Calculated properties

RPBE gives the (110) surface of FeTiTe (F-43m) a H adsorption energy (RPBE) of -0.92 eV. RPBE predicts that the Pd8AuAl(121) surface (No. 83) has a H adsorption energy (RPBE) of -0.46 eV, an energy of adsorption of OH (GGA-RPBE) of 0.16 eV and an E_ads(H) − E_ads(OH) (RPBE) of -0.62 eV.